When the (1 0 0) face of barium copper oxide Ba2CuO3 (Immm, no. 71) (3.8 Å thick film) is calculated with r²SCAN (remark: doubtful), the density of states within about 0.2 eV of the Fermi energy is 0.269 states/eV per atom.
We ran GGA-PBEsol on the strontium calcium copper arsenide SrCaCu2As2 (P-3m1, no. 164) and found that its density of states within about 0.2 eV of the Fermi energy is 0.125 states/eV per atom, its G_VRH is 46.59 GPa, its polycrystalline Young's modulus (Hill) is 113.8 GPa, its second-order elastic constant C11 is 166.3 GPa, its second-order elastic constant C12 is 44.09 GPa and its second-order elastic constant C13 is 34.91 GPa.
When a (11-20) thin film of PtAu3 intermetallic (thickness ≈ 7 Å, indexed as {110} in the underlying cubic cell, Pd substituted for the outermost Au) is calculated with vdW-DF3-opt1, the density of states within about 0.2 eV of the Fermi energy is 1.032 states/eV per atom.
We ran r²SCAN on Ca3PdIn3Sn2 intermetallic (P-62m, no. 189) and found that its density of states within about 0.2 eV of the Fermi energy is 0.272 states/eV per atom.
When the (10-10) face of Al (aluminum) (R-3m, no. 166) (10.7 Å thick film) is calculated with SCAN+rVV10, the density of states within about 0.2 eV of the Fermi energy is 0.425 states/eV per atom.
When the (10-11) face of hafnium nickel silicide HfNi6Si6 (P6/mmm, no. 191) (11.1 Å thick film) is calculated with GGA-PBEsol, the density of states within about 0.2 eV of the Fermi energy is 0.588 states/eV per atom.
When an ultrathin sheet of platinum tantalum selenide PtTa2Se6 (C2/m, no. 12) (1L nanosheet) is calculated with HISS, the density of states within about 0.2 eV of the Fermi energy is 0.121 states/eV per atom.
When the (1 1 0) face of Ir3Ni intermetallic (Pmmm, no. 47) (4.4 Å thick film) is calculated with GGA-PBEsol, the density of states within about 0.2 eV of the Fermi energy is 1.526 states/eV per atom.